Computed values

## TiV5 (P-1), (211) surface
r2SCAN meta-GGA results
surface energy: 2.2 J/m2